At the HSE06 ΔSCF on r2SCAN+rVV10 geometries level, an N atom (in C9H17HfN2; bonded to 2 C and Hf; accepting an H bond from O; one of 2 alike) of the adsorbed product of the step O-H* + HfCp(NMe2)3 → O-Hf(C5H5)(NMe2)2* + HNMe2 on α-cristobalite SiO$_2$(101) slab with single (Q3) silanols at a coverage of 4.9 nm⁻² (0.61 nm⁻² coverage) (remark: not checked against measurements; the product may have lower forms) shows a core-level N 1s binding-energy shift (relative to N bonded to 2 C and Hf in gaseous HfCp(NMe2)3) of 0.60 eV. According to HSE06 ΔSCF on r2SCAN+rVV10 geometries, an N atom (in C4H14N3Zr; bonded to 2 H and Zr; accepting an H bond from N) of the adsorbed product of the step N-Zr(NMe2)3* + NH3 → N-Zr(NH2)(NMe2)2* + HNMe2 (earlier: Zr(NMe2)4 binds at N-H and loses NMe2 as HNMe2) on β-Si3N4(0001) with 6.0 NH2 and 6.0 NH per nm² (coverage 0.67 per nm²) (remark: not checked against measurements; the product may have lower forms) has a core-level N 1s binding-energy shift (relative to N bonded to 3 H in gaseous NH3) of -4.46 eV. At the r2SCAN ΔSCF on HSE06 geometries level, an N atom (bonded to 2 Si at 1.66 to 1.68 Å with an angle of 88°; 0.0 Å from the defect's centre; 1.3 Å into the amorphous Si3N4 from the interface) at an N dangling bond (backed by two Si) (charge -1; 1.3 Å into the amorphous Si3N4 from the interface) in a stack of SiO$_2$-covered Si$_3$N$_4$ (model 2) (remark: atoms' shifts narrowly missed their lab check; one small model of the interface) shows a core-level N 1s binding-energy shift (relative to the same atom without the defect) of -2.81 eV. At the HSE06 ΔSCF on r2SCAN+rVV10 geometries level, an N atom (in C2H6N; bonded to 2 C, and to 2 Zn of the surface) of the adsorbed product of the step SiMe3(NMe2) → SiMe3* + NMe2* on adsorbate-free wurtzite-type ZnO(10$\bar{1}$0) (0.75 nm⁻² coverage) (remark: not checked against measurements; the product may have lower forms) shows a core-level N 1s binding-energy shift (relative to N bonded to 2 C and Si in gaseous SiMe3(NMe2)) of -0.68 eV. According to PBEsol ΔSCF on r2SCAN+rVV10 geometries, an N atom (bonded to C and N, and to Mo of the surface) of intact adsorbed 1,2,4-triazole on Mo(110), with half a layer of O in threefold hollows (2×1) (coverage 0.89 per nm²) (remark: not checked against measurements) has a core-level N 1s binding-energy shift (relative to N bonded to C and N in gaseous triazole, after adding the adsorbate-free surface's work function) of -0.40 eV. At the HSE06 ΔSCF on r2SCAN geometries level, the (Va$_\text{O}$–N$_\text{O}$) defect complex in monoclinic HfO$_2$ (P2$_1$/c) (charge +1, on the O site with 3 Hf at 2.04 to 2.14 Å and the O site with 4 Hf at 2.14 to 2.25 Å, atom: N with 4 Hf at 2.07 to 2.29 Å and 1 O at 2.64 Å, part of the defect) (remark: such values missed their lab check) shows a core-level N 1s binding-energy shift (relative to N on O's site at charge -1) of 0.97 eV. At the HSE06 ΔSCF on r2SCAN geometries level, the Tc$_\text{Al}$ defect in wurtzite AlN (P6$_3$mc) (charge 0, atom: N with 4 Al at 1.91 to 1.95 Å, 2.6 Å from the defect) (remark: such values missed their lab check) shows a core-level N 1s binding-energy shift (relative to the perfect crystal) of 0.42 eV. At the RPBE ΔSCF on r2SCAN+rVV10 geometries level, an N atom (bonded to 2 C, and to Ru of the surface) of intact adsorbed 1,2,4-triazole on clean Ru(0001) surface (0.99 nm⁻² coverage) (remark: not checked against measurements) shows a core-level N 1s binding-energy shift (relative to N bonded to 2 C in gaseous triazole, after adding the adsorbate-free surface's work function) of -1.65 eV. At the r2SCAN ΔSCF level, the (Va$_\text{Ga}$–Ge$_\text{Ga}$) defect complex in hexagonal GaN (charge -2, atom: N with 1 Ge at 1.79 Å and 2 Ga at 1.88 Å, 1.8 Å from the defect) (remark: such values missed their lab check) shows a core-level N 1s binding-energy shift (relative to the perfect crystal) of -1.41 eV, an initial-state part of the N 1s shift (relative to the perfect crystal) of -1.52 eV and a final-state (screening) part of the N 1s shift (relative to the perfect crystal) of 0.11 eV. According to PBEsol ΔSCF on r2SCAN+rVV10 geometries, an N atom (in C6H17N3Si; bonded to 2 C and Si) of reacted SiH(NMe2)3 (split into C6H18N3Si (on W) and H (on W)) on clean W(110) surface (0.88 nm⁻² coverage) (remark: not checked against measurements; other products may be lower; the hole is probably overscreened in this small cell) has a core-level N 1s binding-energy shift (relative to N bonded to 2 C and Si in gaseous SiH(NMe2)3, after adding the adsorbate-free surface's work function) of -0.31 eV. According to PBEsol ΔSCF on r2SCAN+rVV10 geometries, an N atom (in C4H12NSi; bonded to 2 C and Si, and to Al of the surface) of the adsorbed product of the step SiMe2(NMe2)2 → SiMe2(NMe2)* + NMe2* on bare α-Al$_2$O$_3$ (0001) substrate (0.73 nm⁻² coverage) (remark: not checked against measurements; the product may have lower forms) has a core-level N 1s binding-energy shift (relative to N bonded to 2 C and Si in gaseous SiMe2(NMe2)2) of 0.94 eV. According to RPBE ΔSCF on r2SCAN+rVV10 geometries, an N atom (in C6H18N3Si; bonded to 2 C and Si; N-C 1.44 to 1.45 Å, N-Si 1.74 Å) of reacted SiH(NMe2)3 (split into C6H18N3Si (on Ru) and H (on Ru)) on clean RuAl(110) slab (1.00 nm⁻² coverage) (remark: not checked against measurements; other products may be lower) has a core-level N 1s binding-energy shift (relative to N bonded to 2 C and Si in gaseous SiH(NMe2)3, after adding the adsorbate-free surface's work function) of -0.93 eV. At the PBEsol ΔSCF on r2SCAN+rVV10 geometries level, an N atom (bonded to 2 C, and to Cu of the surface) of intact adsorbed pyridine on clean Cu(111) surface (1.14 nm⁻² coverage) (remark: not checked against measurements) shows a core-level N 1s binding-energy shift (relative to N bonded to 2 C in gaseous pyridine, after adding the adsorbate-free surface's work function) of -0.49 eV. According to PBEsol ΔSCF on r2SCAN+rVV10 geometries, an N atom (in C12H33HfN4; bonded to 2 C and Hf, and to Zr of the surface) of reacted Hf(NEtMe)4 (turned into C12H33HfN4 (with H from the slab, on O and Zr)) on monoclinic ZrO$_2$($\bar{1}$11) hydroxylated to 4.5 bridged OH groups/nm² (0.75 nm⁻² coverage) (remark: not checked against measurements; other products may be lower) has a core-level N 1s binding-energy shift (relative to N bonded to 2 C and Hf in gaseous Hf(NEtMe)4) of -0.26 eV. According to LAK ΔSCF on r2SCAN geometries, an N atom (bonded to 5 Ti at 2.07 to 2.19 Å and 1 La at 2.85 Å; bonded to the added La; in the electrode's outer plane against the amorphous HfO2) at La on Hf's site (2.9 Å into the amorphous HfO2 from the electrode's outer plane) in a stack of pair of (001) TiN electrodes separated by amorphous HfO$_2$ and amorphous SiO$_2$ (stack enriched in O by 1.7 atoms/nm²) (remark: atoms' shifts narrowly missed their lab check; one small model of the interface; includes a wider rearrangement of the stack) has a core-level N 1s binding-energy shift (relative to the same atom without the defect) of -0.08 eV. According to r2SCAN ΔSCF on r2SCAN+rVV10 geometries, an N atom (bonded to C and N, and to Si of the surface) of intact adsorbed benzotriazole on bare (010) surface of NiSi (space group Pnma, b < a and b < c) (0.89 nm⁻² coverage) (remark: not checked against measurements; the thin slab distorts; the surface is metastable, as it has a lower form) has a core-level N 1s binding-energy shift (relative to N bonded to N and C in gaseous benzotriazole, after adding the adsorbate-free surface's work function) of -1.33 eV, an initial-state part of the N 1s shift (relative to N bonded to N and C in gaseous benzotriazole, after adding the adsorbate-free surface's work function) of 1.65 eV and a final-state (screening) part of the N 1s shift (relative to N bonded to N and C in gaseous benzotriazole, after adding the adsorbate-free surface's work function) of -2.98 eV. According to r2SCAN ΔSCF, the (H$_\text{i}$–N$_\text{Ge}$) defect complex in α-Ge (at the measured lattice, charge 0, atom: N with 1 H at 1.06 Å and 3 Ge at 2.08 Å, part of the defect) (remark: such values missed their lab check; one k-point can split like atoms by about 0.3 eV) has a core-level N 1s binding-energy shift (relative to N on Ge's site at charge -1) of 1.25 eV, an initial-state part of the N 1s shift (relative to N on Ge's site at charge -1) of 1.14 eV and a final-state (screening) part of the N 1s shift (relative to N on Ge's site at charge -1) of 0.11 eV. At the PBEsol ΔSCF on r2SCAN+rVV10 geometries level, an N atom (bonded to 2 H and C, and to Si of the surface) of intact adsorbed MeNH2 on clean Si(100)-p(2×2) surface with asymmetric dimers (0.85 nm⁻² coverage) (remark: not checked against measurements) shows a core-level N 1s binding-energy shift (relative to N bonded to 2 H and C in gaseous MeNH2) of 1.34 eV. According to r2SCAN ΔSCF, the Va$_\text{N}$ defect in zincblende BN (charge -1, atom: N with 4 B at 1.54 to 1.56 Å, 2.6 Å from the defect) (remark: such values missed their lab check) has a core-level N 1s binding-energy shift (relative to the perfect crystal) of -0.82 eV, an initial-state part of the N 1s shift (relative to the perfect crystal) of -0.78 eV and a final-state (screening) part of the N 1s shift (relative to the perfect crystal) of -0.04 eV. According to HSE06 ΔSCF, an N atom (bonded to 3 Si at 1.69 to 1.85 Å; 1.7 Å from the defect's centre; 0.8 Å into the 4H-SiC from the interface) at a Si dangling bond (backed by two C and one N) (charge +1; 0.9 Å into the 4H-SiC from the interface) in a stack of SiO$_2$/4H-SiC(11$\bar{2}$0) system with nitrogen incorporation (remark: atoms' shifts narrowly missed their lab check; one small model of the interface) has a core-level N 1s binding-energy shift (relative to the same atom without the defect) of 1.11 eV.